Computed values

1. GaAlAgPd₆ [Fmm2, no. 42]: MACE-MPA-0 (machine-learned potential) enthalpy of formation -0.47 eV/atom
2. PdAu4Ag4 [I4/mmm]: optPBE-vdW (remark: doubtful: it includes the strain energy of another functional's geometry) enthalpy of formation -0.07 eV/atom
3. Co2Ni3Cu2Al7 [Amm2]: vdW-DF2 (remark: doubtful: it includes the strain energy of another functional's geometry) enthalpy of formation -0.47 eV/atom
4. Pd₂Pt₂Sr₂P₃ [I-4m2, no. 119]: r2SCAN meta-GGA enthalpy of formation -1.04 eV/atom